Simulation summary

At the r2SCAN+U level, Li2MnWO6 (R3) shows a magnitude of the spin contribution to the manganese magnetic moment in the presence of SOC of 2.53 μ_B.
At the r2SCAN level, Ta3Co20B6 (Fm-3m) shows a magnitude of the spin contribution to the tantalum magnetic moment in the presence of SOC of 0.22 μ_B and a total spin magnetic moment with spin-orbit coupling of 22.81 μB per formula unit.